Computed values

| Formula | Symmetry | Case | Method | Remark | Result |
|---|---|---|---|---|---|
| baddeleyite TiO2 | - | Na-on-Ti substitution (NaTi), 1 of 8 replaced | HSE | - | theoretical gap between filled and empty levels 1.607 eV; net spin moment of the cell 3 μB; largest spin moment on one atom 0.728 μB |
| Ga4Al4PAs7 | R3 | neutral As vacancy (VAs) (site 1 of 3), supercell size: 32 atoms | BLYP | - | theoretical gap between filled and empty levels 0.000 eV |
| Cu2ZnSiSe2Te2 | C2 | In-on-Zn substitution (InZn), doped with 25% indium | DD-PBE0 | - | theoretical gap between filled and empty levels 0.000 eV |
| Sn3Ge5Se5Te3 | Pm | neutral Ge vacancy (VGe) (site 2 of 5), supercell size: 32 atoms | HSE | - | theoretical gap between filled and empty levels 0.000 eV |
| zircon-type BiVO4 | - | Er-on-Bi substitution (Er_Bi), 1 of 6 replaced | DD-RSH-CAM | - | theoretical gap between filled and empty levels 4.519 eV; net spin moment of the cell 3 μB; largest spin moment on one atom 3.005 μB |
| Nb2AsP | C2 | Si-on-P substitution (SiP) (site 2 of 2), 1 of 9 replaced | HSE | - | theoretical gap between filled and empty levels 0.000 eV |
| Zn6S5Te | R3 | neutral Zn vacancy (VZn) (site 2 of 4), supercell size: 24 atoms | HSE | - | theoretical gap between filled and empty levels 0.000 eV |
| In3Ga3PAs5 | Pm | neutral As vacancy (VAs) (site 2 of 5), supercell size: 24 atoms | GGA-PBEsol | - | theoretical gap between filled and empty levels 0.000 eV |
| stannite Cu2ZnGeSe4 | I-42m | Na-on-Ge substitution (NaGe), 1 of 4 replaced | HSE | doubtful: a missing or small moment may come from starting with too little spin, or none | theoretical gap between filled and empty levels 0.000 eV |
| stibnite Sb2S3 | Pnma | W substituting for Sb (5-fold site), 1 in 16 | DD-r2SCANH | - | theoretical gap between filled and empty levels 0.750 eV; net spin moment of the cell 3 μB; largest spin moment on one atom 1.997 μB |
| VOF2 | Cc | - | HSE | - | theoretical gap between filled and empty levels 3.362 eV; largest spin moment on one atom 0.808 μB |
| thortveitite (Sc2Si2O7) | C2/m | Cr-on-Si substitution (CrSi), 1 of 8 replaced | BEEF-vdW | - | theoretical gap between filled and empty levels 1.443 eV |
| In4Al3Sb7 | Cm | neutral In vacancy (site 1 of 4), 42-atom cell | PBE0 | - | theoretical gap between filled and empty levels 0.000 eV; largest spin moment on one atom 0.089 μB |
| TiSi3C4 | P3m1 | Ta-on-Ti substitution (TaTi) (site 2 of 2), doped with 25% tantalum | HSE | - | theoretical gap between filled and empty levels 0.000 eV |
| Al6C3N2 | R-3m | Sn substituting for Al (next to 1 C and 3 N), 1 in 24 | DFT-LDA | - | theoretical gap between filled and empty levels 0.000 eV |
| OII-HfO2 | - | Ru-on-Hf substitution (RuHf), 1 of 8 replaced | r2SCAN+rVV10 | - | theoretical gap between filled and empty levels 0.651 eV |
| FrSnBr3 | Pm-3m | Al substituting for Sn, 25% Al | r²SCAN | - | theoretical gap between filled and empty levels 0.000 eV |
| Mg2In3GaO8 | R-3m | Pb substituting for In, 1 in 12 | CAM-B3LYP | - | theoretical gap between filled and empty levels 3.451 eV; net spin moment of the cell 1 μB; largest spin moment on one atom 0.223 μB |
| cubic WO3 | - | Ir-on-W substitution (IrW), 1 of 8 replaced | DD-RSH-CAM | - | theoretical gap between filled and empty levels 0.676 eV |
| Cs2Ge3Te5 | C2/m | Si substituting for Ge (6-fold site), 1 in 9 | r²SCAN | - | theoretical gap between filled and empty levels 0.074 eV |
| 6H-Ba4Ta2O9 | P63/m | Zr-on-Ta substitution (ZrTa), 1 of 4 replaced | DD-RSH-CAM | - | theoretical gap between filled and empty levels 3.859 eV; net spin moment of the cell 1 μB; largest spin moment on one atom 0.610 μB |
| In2Ga2P3As | Pm | neutral P vacancy (site 6 of 6), 32-atom cell | GGA-PBEsol | - | theoretical gap between filled and empty levels 0.000 eV |
| Ba3Ca3As2P4 | P-62m | - | PBEsol+D3 | - | theoretical gap between filled and empty levels 0.039 eV |
| AuGa5Te8 | P-42m | - | DFT-LDA | - | theoretical gap between filled and empty levels 0.077 eV |